{"formula": "clean (111) surface of cubic bixbyite In2O3 following hydrogen adsorption to a coverage of 4.5 atoms/nm²", "case": "A = 1.78 nm² per surface cell", "xc": "HSE06//r2SCAN+rVV10", "remark": "a rebuilt layer, which a real surface needn't reach; electrons probably enter the slab's conduction band, so it's sensitive to the cell and method; its electronic state is in doubt", "surface-modification-induced change in vacuum level relative to the electrostatic potential at the slab center [eV]": -0.82}
{"formula": "AlN(10-10), with one NH2 on each top Al and one H on each top N, after replacing 1.1 NH2 per nm² by Cl", "case": "A = 0.93 nm² per surface cell", "xc": "r2SCAN+rVV10", "surface-modification-induced change in vacuum level relative to the electrostatic potential at the slab center [eV]": 0.45}
{"formula": "initially bare Si(100), with buckled dimers (p(2×2)), after adsorbing 0.8 HF per nm²", "case": "1.18 nm² cell", "xc": "rev-vdW-DF2//r2SCAN+rVV10", "remark": "r2SCAN+rVV10 missed its lab check on level shifts", "surface-modification-induced change in vacuum level relative to the electrostatic potential at the slab center [eV]": 0.12}
{"formula": "amorphous HfO2 with 6.7 OH per nm², after replacing 1.7 OH per nm² by Br", "case": "1.20 nm² cell", "xc": "r2SCAN+rVV10", "remark": "a rebuilt layer, which a real surface needn't reach; one patch of a glass that a learned potential made", "surface-modification-induced change in vacuum level relative to the electrostatic potential at the slab center [eV]": 1.00}
{"formula": "rearranged model of amorphous Al2O3 with OH termination in which bromine replaces 5.4 OH groups per square nanometer", "case": "A = 1.11 nm² per surface cell", "xc": "HSE06//r2SCAN+rVV10", "remark": "a rebuilt layer, which a real surface needn't reach; one patch of a glass that a learned potential made", "surface-modification-induced change in vacuum level relative to the electrostatic potential at the slab center [eV]": 2.78}
{"formula": "initially bare anatase TiO2(101), after replacing 3.4 O per nm² by 2 F each", "case": "1.16 nm² cell", "xc": "HSE06//r2SCAN+rVV10", "surface-modification-induced change in vacuum level relative to the electrostatic potential at the slab center [eV]": 1.45}
{"formula": "initially pristine (10-10) surface of β-Si3N4 in which 6.0 nitrogen atoms per nm² have each been exchanged for 3 F", "case": "A = 1.32 nm² per surface cell", "xc": "RPBE//r2SCAN+rVV10", "remark": "a rebuilt layer, which a real surface needn't reach", "surface-modification-induced change in vacuum level relative to the electrostatic potential at the slab center [eV]": 0.83}